Simulation summary

[r²SCAN] PtSeTe (P21/m), (010) surface, film thickness 3.9 Å (remark: doubtful: it includes the strain energy of another functional's geometry): specific surface energy = 0.62 J m-2
[MACE-MPA-0 (machine-learned potential)] Al5Co2 (R-3m), (11-20) surface, film thickness 4.1 Å: specific surface energy = 1.45 J m-2
[r²SCAN+D3(BJ)] CdHg4S2Se3 (Imm2), (010) surface, film thickness 8.5 Å (remark: doubtful: it includes the strain energy of another functional's geometry): specific surface energy = 0.34 J m-2
[PET-OMat-S (machine-learned potential)] Cu2ZnSiSSe3 (Cm), (010) surface, 11.5 Å film: specific surface energy = 0.43 J m-2
[HSE12s] Nb3Rh7 (C2/m), (100) surface, film thickness 13.7 Å (remark: doubtful: it includes the strain energy of another functional's geometry): specific surface energy = 2.56 J m-2
[PET-OMAD-S (machine-learned potential)] Ag2Au3 (P4/m), (110) surface, film thickness 13.5 Å: specific surface energy = 1.27 J m-2
[r²SCAN] MgZrPd2 (Fm-3m), (110) surface, 11.4 Å film: specific surface energy = 1.42 J m-2
[GGA-PBEsol] Ag4Mg5Pd (P4/mmm), (101) surface, film thickness 12.7 Å: specific surface energy = 1.23 J m-2
[HSE] YCu4P2 (P42/mnm), (001) surface, 5.6 Å film (remark: doubtful: it includes the strain energy of another functional's geometry): specific surface energy = 1.29 J m-2
[DFT-LDA] Pt2TiZn2 (C2/m), (001) surface, film thickness 13.3 Å (remark: doubtful: it includes the strain energy of another functional's geometry): specific surface energy = 1.96 J m-2
[r²SCAN+rVV10] Al2AuMg8 (Immm), (001) surface, film thickness 21.4 Å (remark: doubtful: it includes the strain energy of another functional's geometry): specific surface energy = 0.87 J m-2
[HSE] KLaSSe (R3m), (11-20) surface, 4.3 Å film: specific surface energy = 0.51 J m-2